First-principles data

Q: What does r²SCAN give for CuZr3O (Cmcm, no. 63)?
A: The ΔEf is -1.3 eV per atom.

Q: What does optB88-vdW give for Ta2AcO6 (P4/mmm, no. 123)?
A: The ΔEf is -3.3 eV per atom.

Task: estimate the HSEsol result for Sn2CuNaTe2Se (P6_3mc, no. 186).
Answer: ΔEf -0.5 eV per atom

Q: What does optB86b-vdW give for BaGa4 (I4/mmm)?
A: The ΔEf is -0.5 eV per atom.